* CuAgC4N6 (Amm2), +2% biaxial strain in the (001) plane, other dimensions held: HSE06 calculated E$_g$^dir 3.882 eV
* Al$_2$Ge$_3$ (Fmmm): HSE06 cell volume per atom 17.7 Å³ per atom
* Hf$_3$GeN$_2$ (P6$_3$/mmc): SOGGA11 calculated energy band gap 0.00 eV
* Fe$_3$Ni (P4/mmm): PBEsol bulk modulus B 202 GPa
* ordered Ta$_{0.5}$Nb$_{0.5}$C (C2/m): LDA formation energy -0.71 eV/atom
* L21 Co$_2$FeGe: HSEsol c$_{44}$ 148.0 GPa, largest on-site spin moment 3.292 Bohr magnetons, VRH Poisson's ratio 0.278, v$_L$ (polycrystal) 6.410 km/s, v$_t$ (polycrystal) 3.555 km/s, Debye temperature (elastic) 524.9 K
* Ru6CuRhAl16 (C2/m), +1% biaxial strain in the (001) plane: PBEsol cell volume per atom 14.0 Å³ per atom
* ordered Mg$_{0.2}$Hg$_{0.2}$Zn$_{0.6}$Se (Imm2): rSCAN calculated E$_g$^dir 1.192 eV
* Mg$_2$NiGa$_3$ (R$\bar{3}$m): r²SCAN mass density 5.497 g cm⁻³, avg. NN distance r$_{NN}$ 2.640 Å, cell parameter a 5.249 Å, length of lattice vector c 12.02 Å, mean distance d$_{avg}$ of the 6 nearest atoms from the Ni site 2.512 Å
* SrRhAg$_2$F$_8$ (I$\bar{4}$m2), at 4 GPa: r²SCAN D(E) averaged from about 0.4 eV below to about 0.4 eV above E$_F$ 0.377 states/eV per atom, spin polarisation in the vicinity of the Fermi level 86.65 %, largest on-site spin moment 1.014 Bohr magnetons
* NpSn3 (Pm-3m), +1.5% biaxial strain in the (001) plane: PBEsol D(E) averaged from about 0.4 eV below to about 0.4 eV above E$_F$ 1.679 states/eV per atom, largest on-site spin moment 3.832 Bohr magnetons, strain energy per atom 3.692 meV atom⁻¹, mean in-plane stress (negative in compression) 1.550 GPa; vs lab value: unstrained NpSn3 (AuCu3 type, Pm-3m): ordered moment 0.3 μB (for Np, Mössbauer resonance)
* RhNi$_6$Au (P4/mmm): optPBE-vdW (remark: doubtful: it includes the strain energy of another functional's geometry) formation energy 0.07 eV/atom
* ordered In$_{0.5}$Ga$_{0.5}$Te$_{0.75}$S$_{0.25}$ (Cmcm): HSE06 (remark: doubtful: it includes the strain energy of another functional's geometry) energy relative to the Fmm2 ordering 3.388 meV atom⁻¹
* ordered ZrSnS$_{2.5}$Se$_{1.5}$ (P3m1), at 4 GPa: HSE06+D3 calculated E$_g$^dir 1.874 eV
* K$_2$BiRuO$_6$ (Fm$\bar{3}$m): PBEsol (remark: doubtful: two programs disagree under PBEsol) VRH Poisson's ratio 0.303, v$_L$ (polycrystal) 5.575 km/s
* Mg4ScAg5 (P4/mmm): TM R at 589 nm 65.27 %, real refractive index (589 nm) 1.891, imaginary refractive index (589 nm) 3.663, real refractive index (193 nm) 0.805, imaginary refractive index (193 nm) 1.486